HSE06 predicts that a neutral Nb-on-Ti antisite (site 2 of 2) in Ti4TaNb3C8 (C2/m) (48-atom cell) has an average DOS within approximately ±0.4 eV of the Fermi level of 0.255 states/eV per atom. rVV10 gives a Bi_Te center (next to 3 Mn and 1 Pd) in MnPdTe2 (R3m) (substitution level 1/14) an average DOS within approximately ±0.4 eV of the Fermi level of 0.540 states/eV per atom, a spin polarisation in the vicinity of the Fermi level of 20.76 %, a total magnetic moment per cell of 24.07 μB and a largest on-site spin moment of 3.731 μB. HSE06 gives ordered CuTe0.375Se0.125S0.5 (P1) an average DOS within approximately ±0.4 eV of the Fermi level of 0.107 states/eV per atom. HISS predicts that a Sn_Ru center in CsCl-type ruthenium aluminide (substitution level 1/16) has an average DOS within approximately ±0.4 eV of the Fermi level of 0.335 states/eV per atom. HSE06+D3(BJ) gives a Ge_Ta center (13-fold site) in Ta2Se (P4/nmm) (substitution level 1/16) an average DOS within approximately ±0.4 eV of the Fermi level of 0.344 states/eV per atom. HSE06 predicts that Co2FeNi6 (P-1) has an average DOS within approximately ±0.4 eV of the Fermi level of 0.337 states/eV per atom, a spin polarisation in the vicinity of the Fermi level of -39.85 % and a largest on-site spin moment of 3.312 μB. r2SCAN gives VW3Cr4 (P4/mmm) an average DOS within approximately ±0.4 eV of the Fermi level of 0.529 states/eV per atom. HSEsol predicts that a Sn_Mg center in MgLa2CBi (P4/mmm) (substitution level 1/6) has an average DOS within approximately ±0.4 eV of the Fermi level of 0.327 states/eV per atom.